First-principles data

MgScMoO₄ (magnesium scandium molybdenum oxide) (Imma); r2SCAN+U; Mo a-axis RMS displacement at 298 K: 0.058 angstrom; RMS atomic displacement (Mo, b axis, 298 K): 0.064 angstrom; u_rms of Mo along c at 298 K: 0.058 angstrom; O a-axis RMS displacement at 298 K: 0.072 angstrom; RMS atomic displacement (O, b axis, 298 K): 0.072 angstrom; u_rms of O along c at 298 K: 0.072 angstrom
CrB-type NbB (Cmcm), at 600 K; DFT-r2SCAN (remark: metallic, and in good metals electrons carry most of the heat; by r2SCAN, their part is 76 W/(m K) at 300 K; the lattice part leaves out scattering by electrons, so may be too high); lattice thermal conductivity along the a axis: 110 W/(m·K); lattice contribution to the b-axis thermal conductivity: 74 W/(m·K); lattice thermal conductivity along the c axis: 84 W/(m·K)
ordered HgTe₀.₂₅Se₀.₅S₀.₂₅ (I-42m); HSE06 + SOC; ni(300 K): 9.1e+17 per cm³; ni(600 K): 3.5e+18 per cm³; ni(900 K): 8e+18 per cm³
La₃Bi₅O₁₂ (lanthanum bismuth oxide) (I-43m), for T = 300 K; DFT-r2SCAN; wavenumber below which vibrational modes carry 50% of the heat current: 26 cm-1; wavenumber below which vibrational modes carry 90% of the heat current: 74 cm-1